## Pr<sub>2</sub>Te<sub>4</sub>O<sub>11</sub> [C2/c]
r2SCAN shifted to the HSE06 gap results
n at 589 nm along the indicatrix axis 46° from the crystallographic c axis: 1.98
refractive index n<sub>b</sub> at 589 nm: 2.12
n (λ = 589 nm, E at 31° to a): 2.22

## KBiCu<sub>2</sub>Cl<sub>6</sub> (potassium bismuth copper chloride) [R-3]
r2SCAN shifted to the HSE06 gap with spin–orbit coupling results
real part of the refractive index at 589 nm with the electric field perpendicular to c: 2.27
refractive index at 589 nm for light polarized along c: 1.94

## Ba<sub>2</sub>Sr<sub>6</sub>MnTi<sub>7</sub>O<sub>22</sub> [Cmm2]
r2SCAN+U shifted to the HSE06 gap results
refractive index at 589 nm for light polarized along a: 2.39
refractive index n<sub>b</sub> at 589 nm: 2.38
refractive index at 589 nm for light polarized along c: 2.98

## BiInS<sub>3</sub> (bismuth indium sulfide) [P2<sub>1</sub>/m]
r2SCAN shifted to the HSE06 gap with spin–orbit coupling results
refractive index at 589 nm nearly parallel to a*: 3.49
n at 589 nm along the indicatrix axis 5° from the crystallographic c axis: 3.92
refractive index n<sub>b</sub> at 589 nm: 4.02

## Mn<sub>8</sub>O<sub>10</sub>Cl<sub>3</sub> [P1]
r2SCAN+U shifted to the HSE06 gap results
refractive index at 589 nm nearly parallel to a*: 2.18
n at 589 nm along the indicatrix axis 7° from the crystallographic c axis: 2.22
index of refraction at 589 nm along a principal axis tilted 24° from b: 2.23

## ordered K<sub>0.5</sub>Na<sub>0.5</sub>O<sub>3</sub> [P-1]
r2SCAN shifted to the HSE06 gap results
n at 589 nm along the indicatrix axis 8° from the crystallographic c axis: 0.45
index of refraction at 589 nm along a principal axis tilted 54° from b: 1.06
index of refraction at 589 nm along a principal axis tilted 36° from b: 2.93

## Cs<sub>3</sub>Er<sub>2</sub>I<sub>9</sub> (cesium erbium iodide) [P6<sub>3</sub>/mmc]
r2SCAN+rVV10 shifted to the HSE06 gap results
real part of the refractive index at 589 nm with the electric field perpendicular to c: 2.03
refractive index at 589 nm for light polarized along c: 2.02

## C<sub>13</sub>H<sub>19</sub>NO<sub>7</sub> [P2<sub>1</sub>]
r2SCAN+rVV10 shifted to the HSE06 gap results
refractive index n<sub>b</sub> at 589 nm: 1.56
n at 589 nm along the indicatrix axis 5° from the crystallographic c axis: 1.69
refractive index at 589 nm nearly parallel to a*: 1.81

## ZnGa<sub>2</sub>O<sub>4</sub> (zinc gallate) [Imma]
r2SCAN shifted to the HSE06 gap results
refractive index at 589 nm for light polarized along a: 1.93
refractive index n<sub>b</sub> at 589 nm: 1.94
refractive index at 589 nm for light polarized along c: 1.93
experiment: ZnGa2O4 (spinel, Fd-3m): refractive index 1.936 (single crystal, at 800 nm, ellipsometry), refractive index 2.074 (single crystal, at 300 nm, ellipsometry)

## Ag2CoGaF7 [Imma]
r2SCAN+U shifted to the HSE06 gap results
refractive index at 589 nm for light polarized along a: 1.62
refractive index n<sub>b</sub> at 589 nm: 1.61
refractive index at 589 nm for light polarized along c: 1.61

## C5H9N2O8Tm [C2221]
r2SCAN+rVV10 shifted to the HSE06 gap results
refractive index at 589 nm for light polarized along a: 1.62
refractive index n<sub>b</sub> at 589 nm: 1.64
refractive index at 589 nm for light polarized along c: 1.58

## BaSrCaMgSi2O8 [P3m1]
r2SCAN shifted to the HSE06 gap results
real part of the refractive index at 589 nm with the electric field perpendicular to c: 1.75
refractive index at 589 nm for light polarized along c: 1.79

## Gd<sub>2</sub>O<sub>2</sub>(CN<sub>2</sub>) (gadolinium dioxymonocyanamide) [P6<sub>3</sub>/mmc]
r2SCAN shifted to the HSE06 gap results
real part of the refractive index at 589 nm with the electric field perpendicular to c: 1.91
refractive index at 589 nm for light polarized along c: 2.25

## Dy2ZrS5 [Pnma]
r2SCAN shifted to the HSE06 gap results
refractive index at 589 nm for light polarized along a: 3.03
refractive index n<sub>b</sub> at 589 nm: 3.13
refractive index at 589 nm for light polarized along c: 3.02

## KCuIF [P3m1]
r2SCAN+rVV10 shifted to the HSE06 gap results
real part of the refractive index at 589 nm with the electric field perpendicular to c: 2.07
refractive index at 589 nm for light polarized along c: 1.77

## C<sub>12</sub>H<sub>10</sub>Br<sub>2</sub>N<sub>2</sub> [P2<sub>1</sub>/c]
r2SCAN+rVV10 shifted to the HSE06 gap results
refractive index n<sub>b</sub> at 589 nm: 1.77
refractive index at 589 nm for light polarized along c: 1.96
refractive index at 589 nm for light polarized along a: 2.12

## K<sub>2</sub>Tb<sub>2</sub>ZrS<sub>6</sub> (potassium terbium zirconium sulfide) [C2/m]
r2SCAN+rVV10 shifted to the HSE06 gap results
refractive index n for 589 nm light polarised normal to (001): 2.24
refractive index at 589 nm for light polarized along a: 2.48
refractive index n<sub>b</sub> at 589 nm: 2.49

## Li<sub>2</sub>Hg<sub>2</sub>TeO<sub>6</sub> [C2/m]
r2SCAN shifted to the HSE06 gap results
n (λ = 589 nm, E at 21° to a): 1.95
refractive index n<sub>b</sub> at 589 nm: 1.96
n at 589 nm along the indicatrix axis 16° from the crystallographic c axis: 2.28

## Ba3ScU2O9 [Cm]
r2SCAN+U shifted to the HSE06 gap results
refractive index n<sub>b</sub> at 589 nm: 2.19
n at 589 nm along the indicatrix axis 41° from the crystallographic c axis: 2.24
n (λ = 589 nm, E at 41° to a): 2.30

## F7 Tl2 U1 [#15]
r2SCAN+U shifted to the HSE06 gap results
n at 589 nm along the indicatrix axis 10° from the crystallographic c axis: 1.75
refractive index n<sub>b</sub> at 589 nm: 1.77
refractive index at 589 nm nearly parallel to a*: 1.79

## intermetallic K<sub>2</sub>YbMgBi<sub>2</sub> [P-4m2]
r2SCAN+rVV10 shifted to the HSE06 gap results
real part of the refractive index at 589 nm with the electric field perpendicular to c: 2.61
refractive index at 589 nm for light polarized along c: 2.65

## Rb<sub>2</sub>KSbSe<sub>4</sub> [I-42m]
r2SCAN+rVV10 shifted to the HSE06 gap results
real part of the refractive index at 589 nm with the electric field perpendicular to c: 2.32
refractive index at 589 nm for light polarized along c: 2.33

## LaInO<sub>3</sub> (lanthanum indate) [P2<sub>1</sub>/m]
r2SCAN shifted to the HSE06 gap results
n at 589 nm along the indicatrix axis 24° from the crystallographic c axis: 1.94
refractive index n<sub>b</sub> at 589 nm: 1.98
n (λ = 589 nm, E at 39° to a): 2.03

## MgV<sub>2</sub>O<sub>2</sub>F<sub>6</sub> [P1]
r2SCAN+U shifted to the HSE06 gap results
RI at 589 nm (close to the ab-plane normal): 1.54
index of refraction at 589 nm along a principal axis tilted 4° from b: 1.79
n (λ = 589 nm, E at 6° to a): 1.93